Simulation summary

- a-InGaZnO4 (cooling rate 3 K/ps), O atom (bonded to 2 In, 1 Ga and 1 Zn at 1.90 to 2.23 Å), defect-free, melt-quenched sample 3: LAK on r2SCAN geometries (remark: such values missed their lab check; a learned potential made the glass) quadrupole coupling C_Q of ¹⁷O -2.69 MHz